PET-MAD-S 1.6 (machine-learned potential) gives RbPN2 [Fd-3m] an enthalpy of formation of -0.68 eV per atom.
rVV10 gives WMo2Se2Te4 [P-6m2, hexagonal] an enthalpy of formation of -0.23 eV per atom.
DFT (r2SCAN) gives Mn2Al [I4/mcm, tetragonal] (remark: not the ground state; doubtful) an enthalpy of formation of 0.49 eV per atom.
hybrid DFT (HSE06) gives Zr2CoNi [P21/m] an enthalpy of formation of -0.25 eV per atom.
DFT (LDA) predicts that TaVWRu [P4mm, tetragonal] has an enthalpy of formation of -0.23 eV per atom.
hybrid DFT (HSE06) gives PbGe7 [I-42m, tetragonal] (remark: doubtful: it includes the strain energy of another functional's geometry) an enthalpy of formation of 0.10 eV per atom.
WC gives Ta2Ru [P4/mmm, tetragonal] an enthalpy of formation of -0.26 eV per atom.
PBEsol+D3(BJ) predicts that SrCaMgTe3 [C2/c, monoclinic] has an enthalpy of formation of -1.46 eV per atom.